HSE06 on r2SCAN geometries gives a Ga atom (bonded to 4 O; to 5 O without the defect; 2.11 Å from the defect) at an O vacancy holding one H (charge +1; as H on metal; the missing O was bonded to 1 In and 2 Ga; nearest metals Ga at 1.9 Å, Ga at 2.1 Å, In at 2.3 Å, Zn at 2.8 Å and Zn at 3.1 Å) in InGaZnO4 (amorphous) (remark: such values missed their lab check; a learned potential made the glass; includes a lasting rearrangement of the glass) a gallium-71 quadrupolar coupling C_Q of 20.6 MHz.